First-principles data

orthorhombic NiSi in Pnma, No. 62, cadmium hopping between interstitial positions, lattice constants ordered as b < a < c | DFT-r2SCAN | net atomic charge of Cd from Bader analysis, lowest-energy state: 0.21 e | magnetic moment of Cd in the lowest-energy state: 0 Bohr magnetons | defect-induced volume change upon relaxation, lowest-energy state: 25.3 Å3 | shortest Cd-Si distance in the lowest-energy state: 2.49 angstrom | shortest Cd-Ni distance in the lowest-energy state: 2.51 angstrom